Computed values

Q: What does r2SCAN give for Al4CuAg2Ir [#156] (+1.5% (0001) biaxial strain)?
A: The lattice constant a is 4.288 Å, the lattice constant c is 8.035 Å, the density is 7.520 g/cm³, the mean distance to the nearest neighbour is 2.554 Å, the shortest distance from Cu to its first shell of neighbours is 2.476 Å and the longest distance from Cu to its first shell of neighbours is 2.919 Å.

Task: estimate the r²SCAN+rVV10 result for AlBNSb [#156] (under 4 GPa pressure).
Answer: lattice constant a 3.203 Å, lattice constant c 19.14 Å, density 5.084 g/cm³, mean distance to the nearest neighbour 1.972 Å, shortest distance from B to its first shell of neighbours 1.463 Å and longest distance from B to its first shell of neighbours 2.163 Å

Q: What does r2SCAN give for RuCrP [#62] (under 7.5 GPa pressure)?
A: The lattice constant a is 6.074 Å, the lattice constant b is 3.729 Å, the lattice constant c is 6.831 Å, the density is 7.902 g/cm³, the mean distance to the nearest neighbour is 2.344 Å and the shortest distance from P to its first shell of neighbours is 2.264 Å.

Task: estimate the PBEsol result for Fe2Pt2PdNi2 [C2/m].
Answer: lattice constant a 8.187 Å, lattice constant b 3.735 Å, lattice constant c 5.911 Å, density 13.49 g/cm³, mean distance to the nearest neighbour 2.554 Å and β of the conventional cell 98.91 °

Q: What does r2SCAN give for V5Mn4Cu [P4/mmm] (at 9 GPa)?
A: The lattice constant a is 2.838 Å, the lattice constant c is 14.20 Å, the density is 7.807 g/cm³, the mean distance to the nearest neighbour is 2.444 Å, the shortest distance from Cu to its first shell of neighbours is 2.514 Å and the longest distance from Cu to its first shell of neighbours is 2.862 Å.

Task: estimate the r2SCAN result for RuMo2Ti2 [#139].
Answer: lattice constant a 3.112 Å, lattice constant c 15.71 Å, density 8.484 g/cm³, mean distance to the nearest neighbour 2.663 Å, shortest distance from Ru to its first shell of neighbours 2.672 Å and longest distance from Ru to its first shell of neighbours 2.672 Å

Q: What does r²SCAN+D3(BJ) give for C32H34N2O2Te2 [#2] (remark: doubtful)?
A: The lattice constant a is 5.071 Å and the lattice constant c is 15.87 Å.

Q: What does r²SCAN+rVV10 give for Sn2MoS2Se4 [#156] (under 1.5 GPa pressure)?
A: The lattice constant a is 3.618 Å, the lattice constant c is 17.73 Å, the density is 5.891 g/cm³, the mean distance to the nearest neighbour is 2.590 Å, the shortest distance from Sn to its first shell of neighbours is 2.562 Å and the longest distance from Sn to its first shell of neighbours is 2.653 Å.

Task: estimate the r²SCAN+rVV10 result for PtS2F2 [#12] (under 1.5 GPa pressure).
Answer: lattice constant a 6.948 Å, lattice constant b 3.133 Å, lattice constant c 8.540 Å, density 5.581 g/cm³, mean distance to the nearest neighbour 1.964 Å and shortest distance from Pt to its first shell of neighbours 2.021 Å

Task: estimate the r2SCAN result for Ni7Ge2Si2 [#156].
Answer: lattice constant a 3.889 Å, lattice constant c 9.837 Å, density 7.891 g/cm³, mean distance to the nearest neighbour 2.311 Å, shortest distance from Ge to its first shell of neighbours 2.246 Å and longest distance from Ge to its first shell of neighbours 2.615 Å

Task: estimate the PBE+U result for Ba5Ni2VO10 [I4/mmm].
Answer: lattice constant a 5.484 Å and lattice constant c 19.25 Å

Task: estimate the r2SCAN result for Bi2NiO6 [#136] (FM).
Answer: lattice constant a 4.821 Å, lattice constant c 9.756 Å, density 8.387 g/cm³ and mean distance to the nearest neighbour 2.050 Å